Ni2CuAuTe8 (space group C2/m, No. 12) / r²SCAN / mean interatomic distance between gold and its 6 nearest neighbouring atoms: 2.824 angstrom / mean interatomic distance between copper and its 6 nearest neighbouring atoms: 2.755 angstrom
Sr4Ni2AgAuAl8 (space group Cm, No. 8) / r²SCAN / mean interatomic distance between gold and its 6 nearest neighbouring atoms: 2.617 angstrom / mean interatomic distance between silver and its 6 nearest neighbouring atoms: 2.636 angstrom